We ran r2SCAN+rVV10 on an O dangling bond (backed by one Si) with added H near the interface of amorphous SiO2 on monolayer MoS2 (0.5 Å into the amorphous SiO2 from interface 1) (remark: one site in one model; a lower structure may be missing; the same calculation in HSE06 missed its lab check) and found that its binding energy (positive if bound) relative to interstitial H 5.1 Å into the amorphous SiO2 (Fermi level at mid-gap of monolayer MoS2) is 3.28 eV and its binding energy (positive if bound) relative to interstitial H 5.1 Å into the amorphous SiO2 (Fermi level at the CBM of monolayer MoS2) is 3.00 eV.